RuCo$_{2}$NiAl$_{2}$ (P3m1, trigonal) was studied in r²SCAN, where its net magnetization equals 0.4 μ_B/atom. Within r²SCAN, AlB4N5 (Imm2) (remark: doubtful) is found to have an electron band mass of 0.40 m_0.